Computed values

With rev-vdW-DF2, we obtain for FeB2N3 (#155) ((0001) in-plane biaxial strain of -0.8%) an a of 4.444 Å, a cell parameter along the c axis of 18.72 Å, a density of 3.718 g cm⁻³, a ⟨d_NN⟩ of 1.507 Å, a shortest Fe–neighbor distance in the first coordination shell of 1.754 Å and a longest Fe bond length in the first coordination shell of 1.754 Å.

With GGA-PBE, we obtain for ordered Cs0.5Rb0.5I4 (#7) ((001) in-plane biaxial strain of -1%) an a of 10.62 Å, a b-axis lattice constant of 9.043 Å, a cell parameter along the c axis of 11.65 Å, a density of 3.987 g cm⁻³, a ⟨d_NN⟩ of 3.105 Å and a shortest I–neighbor distance in the first coordination shell of 2.830 Å.

Calculations on ordered Si0.5Ge0.25Sn0.25 (#156) with GGA-PBE yield an a of 4.092 Å, a cell parameter along the c axis of 6.818 Å, a density of 4.157 g cm⁻³ and a ⟨d_NN⟩ of 2.477 Å.

With GGA-PBEsol, we obtain for 4H-ZnS (#186) an a of 3.787 Å, a cell parameter along the c axis of 12.40 Å, a density of 4.204 g cm⁻³, a ⟨d_NN⟩ of 2.320 Å, a shortest Zn–neighbor distance in the first coordination shell of 2.319 Å and a longest Zn bond length in the first coordination shell of 2.325 Å. Experimentally, ZnS (P63mc) has a = 3.82, c = 12.48 Å (4H). Experimentally, ZnS (α (hexagonal), P63mc) has a density of 4.09 g/cm³ (theoretical density).

Calculations on ordered W0.5Mo0.5O3 (#35) with GGA-PBE yield an a of 10.80 Å, a b-axis lattice constant of 10.83 Å, a cell parameter along the c axis of 3.945 Å, a density of 5.409 g cm⁻³ and a ⟨d_NN⟩ of 1.784 Å.

Calculations on Co2PBr (#187) ((0001) in-plane biaxial strain of -1.5%) with GGA-PBE yield an a of 3.211 Å, a cell parameter along the c axis of 6.365 Å, a density of 6.685 g cm⁻³, a ⟨d_NN⟩ of 2.339 Å, a shortest Br–neighbor distance in the first coordination shell of 2.700 Å and a longest Br bond length in the first coordination shell of 2.700 Å.

Calculations on ordered Hf0.75Zr0.25O2 (#38) with r²SCAN yield an a of 3.572 Å, a b-axis lattice constant of 7.141 Å, a cell parameter along the c axis of 10.37 Å, a density of 9.471 g cm⁻³, a ⟨d_NN⟩ of 2.055 Å and a shortest Hf–neighbor distance in the first coordination shell of 2.050 Å.

With PBE+D3(BJ), we obtain for CdI2-type HfSe2 an a of 3.716 Å, a cell parameter along the c axis of 6.066 Å, a density of 7.702 g cm⁻³, a ⟨d_NN⟩ of 2.669 Å, a shortest Hf–neighbor distance in the first coordination shell of 2.669 Å and a longest Hf bond length in the first coordination shell of 2.669 Å. Experiment gives it a = 3.748 Å (CdI2 type) and a density of 7.46 g/cm³.

Calculations on Zr3Ge3N8 (#44) (uniaxially strained by +2% along [001]) with GGA-PBE yield an a of 5.987 Å, a b-axis lattice constant of 6.275 Å, a cell parameter along the c axis of 9.407 Å, a density of 5.673 g cm⁻³, a ⟨d_NN⟩ of 1.986 Å and a shortest Zr–neighbor distance in the first coordination shell of 2.055 Å.

With GGA-PBEsol, we obtain for α-Al2O3 (#167) (at 3 GPa) an a of 4.756 Å, a cell parameter along the c axis of 12.96 Å, a density of 4.002 g cm⁻³, a ⟨d_NN⟩ of 1.854 Å, a shortest O–neighbor distance in the first coordination shell of 1.854 Å and a longest O bond length in the first coordination shell of 1.966 Å. Experimentally, Al2O3 (hexagonal, R-3c) at ambient pressure has a density of 3.99 g/cm³ (298 K). Experimentally, Al2O3 (sapphire, R-3c) at ambient pressure has a = 4.758, c = 12.991 Å (298 K).

Calculations on β-Ge3N4 ((0001) in-plane biaxial strain of +1%) with GGA-PBEsol yield an a of 8.137 Å, a cell parameter along the c axis of 3.071 Å, a density of 5.166 g cm⁻³, a ⟨d_NN⟩ of 1.845 Å, a shortest N–neighbor distance in the first coordination shell of 1.844 Å and a longest N bond length in the first coordination shell of 1.862 Å. Measurements on unstrained Ge3N4 (hexagonal) find a density of 5.25 g/cm³ (powder, 298 K). Measurements on unstrained Ge3N4 (β, P63/m) find a = 8.028, c = 3.077 Å.

Calculations on cadmium mercury zinc sulfide (CdHgZn2S4) (#156) ((0001) in-plane biaxial strain of +2.4%) with GGA-PBEsol yield an a of 4.039 Å, a cell parameter along the c axis of 12.88 Å, a density of 5.222 g cm⁻³, a ⟨d_NN⟩ of 2.394 Å, a shortest Hg–neighbor distance in the first coordination shell of 2.526 Å and a longest Hg bond length in the first coordination shell of 2.529 Å.